Simulation summary

formula & symmetry & system & method & result \\
\hline
TlF3 & Pnma & (031) surface, ending in Tl over 2 F & r2SCAN meta-GGA & height of occupied surface states above the valence-band maximum (VBM) 0.30 eV; direction-averaged surface stress (tensile positive) 0.1 N/m \\
cordierite (Mg$_{2}$Al$_{4}$Si$_{5}$O$_{18}$) & - & (111) surface, outermost layer half a plane of O, subsurface MgO & r2SCAN meta-GGA & height of occupied surface states above the valence-band maximum (VBM) 2.11 eV; energy of the lowest unoccupied surface state below the CBM 1.14 eV; direction-averaged surface stress (tensile positive) 1.8 N/m \\
Y-211 (BaY$_{2}$CuO$_{5}$) & - & (011) surface, outermost layer Cu, subsurface 2 O & r2SCAN meta-GGA & height of occupied surface states above the valence-band maximum (VBM) 0.18 eV; energy of the lowest unoccupied surface state below the CBM 0.90 eV; direction-averaged surface stress (tensile positive) 0.9 N/m \\
CaCu2O4 & Pmna & (111) surface, ending in O over Cu & r2SCAN meta-GGA & height of occupied surface states above the valence-band maximum (VBM) 0.60 eV; energy of the lowest unoccupied surface state below the CBM 0.19 eV; direction-averaged surface stress (tensile positive) 0.4 N/m \\
Cl10 K4 O1 Ru2 & I4/mmm & (101) surface, outermost layer half a plane of K, subsurface 2 Cl & r2SCAN+rVV10 & height of occupied surface states above the valence-band maximum (VBM) 0.10 eV; energy of the lowest unoccupied surface state below the CBM 0.15 eV; direction-averaged surface stress (tensile positive) 0.0 N/m \\
KMnF4·H2O & C2/c & (101) surface, ending in K over FH & r2SCAN+U & height of occupied surface states above the valence-band maximum (VBM) 0.36 eV; direction-averaged surface stress (tensile positive) -0.3 N/m \\
Mg2CdZnSe4 & I-42m & (001) surface, ending in half a plane of Mg over 2 Se & r2SCAN+rVV10 & height of occupied surface states above the valence-band maximum (VBM) 0.74 eV; direction-averaged surface stress (tensile positive) -0.9 N/m \\
Ca1 Cr1 F7 Sr1 & Pnma & (100) surface, outermost layer F, subsurface CaF$_{4}$ & r2SCAN+U & height of occupied surface states above the valence-band maximum (VBM) 0.25 eV; energy of the lowest unoccupied surface state below the CBM 1.65 eV; direction-averaged surface stress (tensile positive) 0.1 N/m \\
CaZnO2 & Pnma & (001) surface, ending in O over Zn & r2SCAN meta-GGA & height of occupied surface states above the valence-band maximum (VBM) 0.92 eV; direction-averaged surface stress (tensile positive) -1.8 N/m \\
rock salt CaSe & - & (110) surface, outermost layer CaSe, subsurface CaSe & r2SCAN+rVV10 & height of occupied surface states above the valence-band maximum (VBM) 0.43 eV; direction-averaged surface stress (tensile positive) 0.6 N/m \\
ilmenite-type MgGeO$_{3}$ & - & (01$\bar{1}$2) surface, outermost layer O, subsurface O and Mg & r2SCAN meta-GGA & height of occupied surface states above the valence-band maximum (VBM) 0.60 eV; energy of the lowest unoccupied surface state below the CBM 0.37 eV; direction-averaged surface stress (tensile positive) 0.8 N/m \\
La1 O1 Sb1 Zn1 & P4/nmm & (101) surface, outermost layer Sb, subsurface ZnO & r2SCAN meta-GGA & height of occupied surface states above the valence-band maximum (VBM) 0.25 eV; direction-averaged surface stress (tensile positive) 0.6 N/m \\
Y2Mo3O12 & Pba2 & (100) surface, ending in O (out of 4 O) over O, half a plane of Y2Mo2O2, 3 O (out of 4 O) and O & r2SCAN meta-GGA & height of occupied surface states above the valence-band maximum (VBM) 0.53 eV; direction-averaged surface stress (tensile positive) 0.0 N/m \\
O5 Sr2 W1 & C2/c & (100) surface, outermost layer Sr, subsurface 2 O & r2SCAN meta-GGA & height of occupied surface states above the valence-band maximum (VBM) 0.10 eV; direction-averaged surface stress (tensile positive) 1.4 N/m \\
In2 O3 & Pbca & (010) surface, outermost layer O, subsurface O and O & r2SCAN meta-GGA & height of occupied surface states above the valence-band maximum (VBM) 0.77 eV; direction-averaged surface stress (tensile positive) 2.3 N/m \\
AlCl3 & C2/m & (110) surface, ending in Cl over Al & r2SCAN+rVV10 & height of occupied surface states above the valence-band maximum (VBM) 0.59 eV; direction-averaged surface stress (tensile positive) 0.0 N/m \\